Computed values

| Crystal | Case | Theory | Remark | Solution energy (taking up bixbyite Y2O3 and H2O and giving off monoclinic HfO2) [eV per Y] | Doping-induced change in the vacuum level difference (dopant-side surface minus opposite surface) [eV] |
|---|---|---|---|---|---|
| a free-standing (-111) film of 6 cation layers cut from monoclinic (P21/c) HfO2 | bare, doped with 1 Y for Hf and 1 interstitial H per 44 Å² cell, dopants in the outermost cation layer | LDA on r2SCAN+rVV10 geometries | not checked against measurements | -1.871 | -0.98 |